Simulation summary

## Sn3Mg3S4Se2 (#156)
HSE06 results
remark: doubtful: it includes the strain energy of another functional's geometry
ΔHf: -0.87 eV per atom

## AlNbO4 (F-43m)
BEEF-vdW results
calculated Eg (direct): 4.484 eV

## Mn4S3Se (#8)
r²SCAN results
remark: not the ground state
largest atomic spin magnetic moment: 4.496 μB

## InFe5 (#164)
r²SCAN results
net spin moment: 2.18 μB per atom